With HSE06 ΔSCF on r²SCAN geometries, we obtain for a complex of an Ag dopant on a Zn site and an In dopant on a Zn site in zincite (zinc monoxide) (charge 0, atom: Ag with 4 O at 2.25 to 2.37 Å, part of the defect) (remark: such values missed their lab check, which had only other elements) an Ag 3d XPS chemical shift vs. Ag on the Zn site (q = -1) of 0.51 eV.